Computed values

crystal	symmetry	system	functional	remark	result
Cu(Pd) alloy at 550 K	-	-	DFT (r2SCAN)	-	free energy of segregation to grain boundaries -0.191 eV; segregation energy at the deepest site -0.374 eV; volume added per dissolved atom 4.03 Å³
Mn₂Fe₃Si (manganese iron silicide)	P4/nmm, no. 129	-	DFT (r2SCAN)	-	net moment 1.11 μB per atom
CsCl-type HoRh(110) on cubic CdTe(110)	-	-	r2SCAN+rVV10 with HSE06 band edges	this method failed a lab check: a barrier's change between two metals on one substrate; 4f levels left out	electron barrier -0.00198 eV; hole barrier 1.29 eV
Fm-3m SrF2(110) on Immm CsS(101)	-	-	r2SCAN+rVV10	-	work of separation 0.503 J/m²; shortest distance across 2.80 Å; interface dipole 1.08 eV
cubic LiCl(100)/cubic Y₂O₃(110) junction	-	-	r2SCAN+rVV10 with HSE06 band edges	-	valence offset (film less substrate) -1.01 eV; conduction offset (film less substrate) 1.21 eV
hexagonal LaZn₅(0001)/tetragonal ZnF₂(101)	-	-	r2SCAN+rVV10	-	shortest distance across 2.36 Å; interface dipole -1.19 eV
TlGaO₃ (thallium gallium oxide)	P6₃/mmc, no. 194	-	r2SCAN+rVV10	-	calculated least direct gap 1.02 eV
hexagonal Ti(101̄1)/cubic ZnSe(110)	-	-	r2SCAN+rVV10	this method failed a lab check: work of separation	work of separation 2.37 J/m²
trigonal SrSb₂O₆(112̄0)/trigonal SrGeTeO₆(112̄0)	-	-	r2SCAN+rVV10	-	work of separation 2.89 J/m²; shortest distance across 1.88 Å; interface dipole 0.118 eV
P42/mnm MgF2(110) on P42/mnm TiO2(110)	-	-	r2SCAN+rVV10 with HSE06 band edges	-	valence offset (film less substrate) -2.97 eV; conduction offset (film less substrate) 3.29 eV
rhombohedral CdCl₂(0001)/hexagonal K₃P(101̄0) junction	-	-	r2SCAN+rVV10 with HSE06 band edges	-	valence offset (film less substrate) -4.39 eV; conduction offset (film less substrate) -0.398 eV
Nb8AuIn	P4mm	-	DFT (r2SCAN)	-	density 9.58 g/cm³; energy above competing phases 32 meV/atom; cohesive energy 5.79 eV/atom; states at Fermi level 0.77 per eV per atom
hexagonal Cr₂AlC(0001)/A15 W(110)	-	-	r2SCAN+rVV10	-	work of separation 5.49 J/m²; shortest distance across 2.49 Å; contact potential -0.152 eV
R-3 NaBiO3(0001) on R-3c Ga2O3(01-12)	-	-	r2SCAN+rVV10	-	work of separation 0.651 J/m²; shortest distance across 1.99 Å; interface dipole -2.17 eV
bilayer with PtO₂ on top of HfNBr	-	-	r2SCAN+rVV10 with HSE06 band edges	-	electron barrier from the lower sheet into the upper -0.801 eV
cubic BaF₂(111)/tetragonal CaMoO₄(112), fit 2	-	-	r2SCAN+rVV10	-	work of separation 0.754 J/m²; shortest distance across 2.16 Å; interface dipole -1.11 eV
CaPdO₃ (calcium palladium oxide)	Pnma, no. 62	partner: Pt(111)	a learned potential, on a structure that it relaxed and DFT didn't	-	work of adhesion to Pt(111) by a learned potential, on a structure that it relaxed and DFT didn't 2.24 J/m²; wetting ratio with Pt(111) by a learned potential, on a structure that it relaxed and DFT didn't 0.51; energy of the interface with Pt(111) by a learned potential, on a structure that it relaxed and DFT didn't 1.73 J/m²
cubic BeSe(110)/post-perovskite CaPtO₃(110) junction	-	-	r2SCAN+rVV10 with HSE06 band edges	-	valence offset (film less substrate) -0.150 eV; conduction offset (film less substrate) 0.0772 eV
PbTi0.25Ge0.75O3/NaSbO3 on SrTiO3(001)	-	-	a dielectric-dependent hybrid with spin–orbit coupling	-	hole barrier from the first layer into the second 1.76 eV; calculated first layer's gap 2.62 eV; calculated second layer's gap 3.31 eV
Mg₂Ir₂B (magnesium iridium boride)	Immm, no. 71	-	DFT-PBEsol	-	energy of formation -0.48 eV per atom
fcc Cu(110) on cubic CsCl(110)	-	-	r2SCAN+rVV10 with HSE06 band edges	this method failed a lab check: a barrier's change between two metals on one substrate	electron barrier 2.42 eV; hole barrier 4.17 eV
Fe₅Co₄Al intermetallic	P4/mmm, no. 123	-	DFT (r2SCAN)	-	bulk modulus 181 GPa
hexagonal Ti(101̄0)/cubic BaS(100)	-	-	r2SCAN+rVV10	this method failed a lab check: work of separation	work of separation 1.62 J/m²
F-43m ZnS(110) on Pna21 CdP2(100)	-	-	r2SCAN+rVV10	-	work of separation 0.852 J/m²; shortest distance across 2.38 Å; interface dipole 0.754 eV